Calculated properties

Task: estimate the TASK result for an O vacancy near the interface of SiO2 on GaN(1-100) (5.4 Å into the amorphous SiO2 from interface 1, at a site bonded to 2 Si) (remark: one site in one model; one charge is only metastable; the same calculation in HSE06 missed its lab check).
Answer: (+1/0) charge transition level above the VBM of GaN -0.20 eV

Q: What does TASK give for an O vacancy with 2 N in place of 2 O beside it near the interface of Al2SiO5 on GaN(0001) (a-Al₂SiO₅/GaN(0001) Ga-face, interface 1, 0.8 Å into the a-Al₂SiO₅) (remark: one site in one model; involves a charge at which two N have bonded as N2 or its anion; the defect moves or rebonds away from this site; includes a wider rearrangement of the stack; an unsure charge correction; its depth differs with its charge; the same calculation in HSE06 missed its lab check)?
A: The (+3/0) charge transition level above the VBM of GaN is 1.24 eV.

Q: What does HISS give for Ga vacancy near the pseudomorphic Al₀.₅Ga₀.₅N/GaN(0001) interface (1.0 Å into GaN from interface 1, Ga-face GaN (0001) / Al₀.₅Ga₀.₅N, 4-fold N coordination) (remark: one site in one model; a metastable level in HSE06; the defect moves or rebonds away from this site; includes a wider rearrangement of the stack; the same calculation in HSE06 missed its lab check)?
A: The (+3/+2) charge transition level above the VBM of GaN is 1.42 eV.

Q: What does hybrid DFT (HSE06) give for a Ga vacancy near the HfO₂/GaN(0001) interface (6.1 Å into GaN from interface 1, Ga-face GaN (0001) / HfO₂, 4-fold N coordination) (remark: one site in one model; a metastable level; the defect moves or rebonds away from this site; this method missed its lab check)?
A: The (+3/+2) charge transition level above the VBM of GaN is 1.23 eV, the trap level (+3/+2) below E_C of GaN is 1.98 eV, the ε(+3/+2) − E_VBM, a-HfO₂ is 2.35 eV and the E_C − E_t (+3/+2, a-HfO₂) is 3.21 eV.

Task: estimate the hybrid DFT (HSE06) result for interstitial H near Si₃N₄-covered polar faces of GaN (interface 1: amorphous Si₃N₄ on the (0001) Ga-terminated face of GaN, site 1.0 Å into the Si₃N₄, bonded to 1 N at q = +1, to 1 Si at q = -1) (remark: one site in one model; one charge is only metastable; the defect moves or rebonds away from this site; this method missed its lab check).
Answer: (+1/0) charge transition level above the VBM of GaN 4.43 eV, trap level (+1/0) below E_C of GaN -1.22 eV, ε(+1/0) − E_VBM, a-Si₃N₄ 3.93 eV and E_C − E_t (+1/0, a-Si₃N₄) 0.52 eV